Computed values

crystal	system	theory	remark	result
a-Al₂O₃ (7.2 OH/nm²)	MoCl5 adsorbed on a full inhibitor layer of butyl(dimethylamino)dimethylsilane (bound by SiMe2(nBu)(NMe2) + H* → SiC6H15* + C2H7N; 2.7 per nm²), 10 Pa gas pressure, 1.11 nm² cell	transition-state theory on optB88-vdW//r2SCAN+rVV10	not checked against measurements; one patch of a glass that a learned potential made; the slab has a lower form; with estimated vibrations	base-10 logarithm of the equilibrium fractional coverage of the intact adsorbate at 400 °C, without reactions -7.3
amorphous SiO2 with 4.1 OH per nm²	tetraisopropoxohafnium adsorbed, 1.45 nm² cell, gas at 10 Pa	transition-state theory on optB88-vdW//r2SCAN+rVV10	not checked against measurements; one patch of a glass that a learned potential made; the slab has a lower form	base-10 logarithm of the equilibrium fractional coverage of the intact adsorbate at 250 °C, without reactions -0.1
Ge(100) (2×1) reconstructed surface with every dimer atom capped by one H	SiH3Cl adsorbed, 10 Pa gas pressure, 1.28 nm² cell	transition-state theory on r2SCAN+rVV10	not checked against measurements	base-10 logarithm of the equilibrium fractional coverage of the intact adsorbate at 250 °C, without reactions -9.2
a-HfO₂ (6.7 OH/nm²)	pentakis(dimethylamido)tantalum adsorbed, 10 Pa gas pressure, 1.19 nm² cell	transition-state theory on HSE06-D3(BJ)//r2SCAN+rVV10	not checked against measurements; a lower, reacted state exists; one patch of a glass that a learned potential made	base-10 logarithm of the equilibrium fractional coverage of the intact adsorbate at 250 °C, without reactions -3.1
bare W(110)	MoF6 adsorbed, 1.13 nm² cell, gas at 10 Pa	transition-state theory on r2SCAN+rVV10	-	base-10 logarithm of the equilibrium fractional coverage of the intact adsorbate at 250 °C, without reactions 0.0
Ru(0001) (clean surface)	(cyclopentadienyl)tris(dimethylamido)hafnium adsorbed on a full inhibitor layer of pivalic acid (bound by tBuCOOH → C5H9O2* + ½ H2; 3.8 per nm²), less one molecule per cell,, 10 Pa gas pressure, 1.57 nm² cell	transition-state theory on optB88-vdW//r2SCAN+rVV10	not checked against measurements; with estimated vibrations	base-10 logarithm of the equilibrium fractional coverage of the intact adsorbate at 250 °C, without reactions -6.9
amorphous Si3N4 with 4.3 NH2 and 4.3 NH per nm², carrying the product of N-H* + RuCp2 → N-Ru(C5H5)* + CpH	H2 adsorbed, 10 Pa gas pressure, 1.16 nm² cell	transition-state theory on r2SCAN+rVV10	not checked against measurements; one patch of a glass that a learned potential made; the reference surface relaxed to a lower form; the slab has a lower form	base-10 logarithm of the equilibrium fractional coverage of the intact adsorbate at 250 °C, without reactions -8.1
a-TiO₂ (4.1 OH/nm²)	trichloro(cyclopentadienyl)hafnium adsorbed, 10 Pa gas pressure, 1.46 nm² cell	transition-state theory on rev-vdW-DF2//r2SCAN+rVV10	not checked against measurements; one patch of a glass that a learned potential made	base-10 logarithm of the equilibrium fractional coverage of the intact adsorbate at 250 °C, without reactions -2.4
Mo(110) (clean surface)	Mo(CO)6 adsorbed on a full inhibitor layer of CF3COOH (bound by CF3COOH → C2OF3* + O* + ½ H2; 3.9 per nm²), 10 Pa gas pressure, 1.54 nm² cell	transition-state theory on rev-vdW-DF2//r2SCAN+rVV10	not checked against measurements; with estimated vibrations	base-10 logarithm of the equilibrium fractional coverage of the intact adsorbate at 250 °C, without reactions -8.8
bare Cu(111)	tetrakis(tert-butoxo)hafnium adsorbed on a full inhibitor layer of aniline (bound by aniline → C6H6N* + ½ H2; 5.4 per nm²), 1.48 nm² cell, gas at 10 Pa	transition-state theory on r2SCAN+rVV10	not checked against measurements; with estimated vibrations	base-10 logarithm of the equilibrium fractional coverage of the intact adsorbate at 250 °C, without reactions -10.9
bare TiN(100) surface	MoOCl4 adsorbed on a full inhibitor layer of aniline (bound by aniline → C6H6N* + ½ H2; 4.5 per nm²), 10 Pa gas pressure, 1.78 nm² cell	transition-state theory on optB88-vdW//r2SCAN+rVV10	not checked against measurements; its electronic state is in doubt; the adsorbed precursor is ionized, so this holds only at about one per cell; with estimated vibrations	base-10 logarithm of the equilibrium fractional coverage of the intact adsorbate at 400 °C, without reactions -3.3
a-Ta₂O₅ (4.7 OH/nm²)	MoCl5 adsorbed on a full inhibitor layer of butylphosphonic acid (bound by BuPO3H2 + OH* → PC4H10O3* + H2O; 4.7 per nm²), less one molecule per cell,, 10 Pa gas pressure, 1.27 nm² cell	transition-state theory on HSE06-D3(BJ)//r2SCAN+rVV10	not checked against measurements; one patch of a glass that a learned potential made; the reference layer relaxed to a lower form; the slab has a lower form; with estimated vibrations	base-10 logarithm of the equilibrium fractional coverage of the intact adsorbate at 400 °C, without reactions -4.1